Relaxed structures from a DFT study of a free-standing 0.67 nm thick (010) film of NiSi (Pnma); 4 atomic layers, with 3.5 Cl atoms/nm² adsorbed in an ordered layer on the top face

They can include metastable forms, forms that only their symmetry keeps from distorting, and reference structures, such as a clean host or a free molecule. Many lattices were held, and may come from another functional.

A film (1 Cl, 8 Ni and 8 Si atoms), relaxed in PBEsol:
17
Lattice="5.1166 0 0 0 5.5713 0 0 0 20" pbc="T T F"
Si 4.335 0.266 7.621
Si 1.762 2.263 7.582
Ni 0.044 3.727 7.645
Ni 2.582 4.401 7.651
Ni 2.697 0.941 9.193
Ni 0.149 1.618 9.199
Si 3.602 3.134 9.171
Si 1.036 4.971 9.212
Si 4.282 0.308 10.796
Si 1.745 2.265 10.816
Ni 0.026 3.714 10.901
Ni 2.627 4.382 10.854
Ni 2.743 0.958 12.271
Ni 0.179 1.601 12.281
Si 1.023 5.106 12.352
Si 3.571 3.063 12.515
Cl 3.342 3.83 14.458

A film (1 Cl, 8 Ni and 8 Si atoms), relaxed in PBEsol:
17
Lattice="5.1166 0 0 0 5.5713 0 0 0 20" pbc="T T F"
Si 4.239 0.374 7.546
Si 1.645 2.404 7.569
Ni 2.495 4.512 7.597
Ni 5.046 3.844 7.661
Ni 2.634 1.062 9.123
Ni 0.032 1.725 9.14
Si 0.973 5.143 9.141
Si 3.461 3.258 9.168
Ni 5.097 3.827 10.713
Si 1.62 2.275 10.806
Si 4.168 0.519 10.877
Ni 2.519 4.521 10.894
Si 3.559 3.167 12.341
Si 0.846 5.104 12.363
Ni 2.593 1.06 12.474
Ni 0.116 1.704 12.5
Cl 1.525 2.048 14.256

A film (1 Cl, 8 Ni and 8 Si atoms), relaxed in r2SCAN:
17
Lattice="5.1166 0 0 0 5.5713 0 0 0 20" pbc="T T F"
Si 4.221 0.453 7.55
Si 1.683 2.456 7.595
Ni 5.041 3.891 7.64
Ni 2.505 4.558 7.643
Ni 2.599 1.105 9.185
Ni 0.036 1.766 9.168
Si 3.493 3.312 9.206
Si 0.933 5.154 9.167
Si 4.21 0.45 10.815
Si 1.619 2.407 10.795
Ni 5.085 3.912 10.871
Ni 2.49 4.563 10.907
Ni 2.635 1.113 12.276
Ni 0.083 1.753 12.276
Si 3.474 3.167 12.352
Si 0.91 5.228 12.534
Cl 0.699 4.511 14.493
